{"compound": "bare (111)-oriented iridium surface", "system": "surface Ir atom (bonded to 9 Ir, and to I of the adsorbate; level with the adsorbate-free surface's top heavy atom; one of 5 alike) beside intact adsorbed TiI4, surface coverage 0.98 nm⁻²", "method": "r²SCAN on r²SCAN+rVV10 geometries", "remark": "partly dissociated, with a bond stretched by over 18%; at best metastable, as a reacted form is lower", "Bader effective charge of iridium in the ground state [e]": -0.06, "atoms-in-molecules (AIM) charge on Ir with the core vacancy present and its charge counted [e]": -0.21, "spread of the Ir 4f7/2 initial-state shifts across like atoms (highest minus lowest) [eV]": 0.11}